tetragonal HfO4Zr (I41/a, #88) by HSE06@PBE => computed widest gap near the Fermi level 6.298 eV, computed gap between filled and empty levels 6.298 eV
AgBi2O3F (P21/m) by DD-r2SCANH+SOC => computed widest gap near the Fermi level 2.908 eV, computed gap between filled and empty levels 2.908 eV
(11-20) trigonal F6Rb2Rh surface (P-3m1, #164), film 11.8 angstroms in thickness by DFT-PBEsol => work function 5.85 eV
tetragonal Al3MnNi2 (P4/mmm, #123) by r2SCAN+rVV10 => density of states within about 0.4 eV of the Fermi level 0.441 states/eV per atom, spin polarisation near the Fermi level 0.19 %, largest spin moment on one atom 3.098 μB
(11-20) trigonal Al4AsPSb2 surface (P3m1, #156), film 6.2 angstroms in thickness by DFT-PBEsol => computed band gap 0.56 eV
hexagonal Ni2Sn (P63/mmc, #194) by MACE-MPA-0 (machine-learned potential) => volume 14.0 Å³/atom
IrRuRh3Pt2 (Cm) by BEEF-vdW => formation energy 0.00 eV/atom
rhombohedral C8NbTa7 (R-3m, #166), Cl_C (site 1 of 4), 4.17% Cl substitution by DFT-r2SCAN => density of states within about 0.4 eV of the Fermi level 0.306 states/eV per atom
pyrite-type N2Pd, H_N, 1 out of 32 by SevenNet-0 (machine-learned potential) => substitution energy -0.25 eV
orthorhombic C2WY (Pnma, #62) by PET-OMat-S (machine-learned potential) => volume 13.1 Å³/atom
rhombohedral Br6InTlZr (R3, #146) by DFT-r2SCAN (remark: doubtful: it includes the strain energy of another functional's geometry) => energy of mixing from Tl2ZrBr6 and In2ZrBr6 in the R-3 structure -0.010 meV/atom
monoclinic C4HfTa4V (P2/m, #10), S_C (next to 2 Hf, 3 Ta and 1 V), 1 out of 16 by r2SCAN+D3(BJ)-ATM => substitution energy 1.19 eV
ε-FeSi (P213, #198), Ru_Si, 1 out of 16 by r2SCAN+rVV10 (remark: doubtful: the moment doesn't fit the electron count, so bands are partly filled on this k-mesh) => net spin moment of the cell 22.51 μB, largest spin moment on one atom 2.332 μB
(100) orthorhombic Ni2Si2Y3 surface (Immm, #71), film 6.0 angstroms in thickness by r2SCAN+rVV10 => surface energy 1.74 J/m2
rhombohedral CaNi2O8P2 (R-3, #148), v_O[0] (1-fold site), periodic cell with 52 atoms by DFT (LDA) => net spin moment of the cell 0.000 μB, largest spin moment on one atom 1.534 μB
M-type O4TaY, As_O (3-fold site), 1 out of 16 by DFT-HSE06 => lattice constant a 7.120 Å, lattice constant b 11.33 Å, lattice constant c 5.079 Å, mean distance from the doped site to its nearest neighbour 2.453 Å, change in volume per atom 5.741 %